Simulation summary

Tl2SnPbSe3 [Cm] by PET-MAD-S 1.6 (machine-learned potential) → volume 31.1 Å³/atom